Compound; Space group; Functional; Density of states at the Fermi level [per eV per atom]
Fe₂C₂N₃H₃F₅; C2/c, #15; DFT-r2SCAN; 0.17
PtLa₆P₂S₃; C2/m, #12; r2SCAN+rVV10; 0.56
LiLaPdGe₂ (lithium lanthanum palladium germanide); I4̄m2, #119; DFT-r2SCAN; 0.40
SrMgGa₃ intermetallic; I4̄m2, #119; DFT-r2SCAN; 0.25
Cu₄ZnSn intermetallic; F4̄3m, #216; DFT-r2SCAN; 0.20
Mg2HfPt3; P-3m1; DFT-r2SCAN; 0.43
RbPt₄O₈ (rubidium platinum oxide); R3̄m, #166; DFT-r2SCAN; 0.54
Ti₄NbIn₅ intermetallic; P4/mmm, #123; DFT-r2SCAN; 0.52
Zr₄Nb₂Ga₃C₃ (zirconium niobium gallium carbide); C2/c, #15; DFT-r2SCAN; 0.34
CuPSe; Pnma, #62; DFT-r2SCAN; 0.18
Ca3LaTi4O12; Pm; r2SCAN+U; 0.15
Y₂Nb₄Zn₃C₃ (yttrium niobium zinc carbide); C2/c, #15; DFT-r2SCAN; 0.43
Ruddlesden–Popper bilayer strontium ruthenate; Ccce, #68; DFT-r2SCAN; 0.24
Sc3I7Cl; Cm; r2SCAN+rVV10; 0.38
Mg3RhGa; Cmcm; DFT-r2SCAN; 0.25
Mg₂RhAu₃ intermetallic; Pm, #6; DFT-r2SCAN; 0.43
ScMn₂Pd₅ intermetallic; I4/mmm, #139; DFT-r2SCAN; 0.34
Ca2IrZnN; P4/mmm; DFT-r2SCAN; 0.25
Ir₃Si₂ (iridium silicide); P3̄m1, #164; DFT-r2SCAN; 0.20
Pd₆PtZn intermetallic; Fm3̄m, #225; DFT-r2SCAN; 1.39
Ba₆Si₅N₂; Pmmn, #59; DFT-r2SCAN; 0.21
Y₃Rh₇As₄ (yttrium rhodium arsenide); C2/m, #12; DFT-r2SCAN; 0.59
BaTeSe₃; P2₁/c, #14; r2SCAN+rVV10; 0.17
W₃Al₂Si₄ (tungsten aluminum silicide); C2, #5; DFT-r2SCAN; 0.37
AlIr₂Co₂Ti₂Mg; P4̄m2, #115; DFT-r2SCAN; 0.28
Mn₂Ge (manganese germanide); P6₃/mmc, #194; DFT-r2SCAN; 0.41
Sc₅InSi₂ (scandium indium silicide); I4/mcm, #140; DFT-r2SCAN; 0.68
TiPtZnAl intermetallic; F4̄3m, #216; DFT-r2SCAN; 0.48
Bi₂La₄AsS; Imma, #74; r2SCAN+rVV10; 0.36
Ti8MoGa2; Immm; DFT-r2SCAN; 0.77
NiPt intermetallic; I4/mmm, #139; DFT-r2SCAN; 0.83
SnLa₄As₂S; P2/m, #10; r2SCAN+rVV10; 0.17